Y2ScZrP4 in P2/m | r2SCAN | unscreened plasma energy of free electrons: 4.12 eV | lowest plasmon: 17.24 eV | sunlight absorbed by an opaque piece: 60 % | daylight through a 10 nm film: 36 % | width of hyperbolic range: 0.00 eV | mean interband ε2 from 800 to 2500 nm: 4.0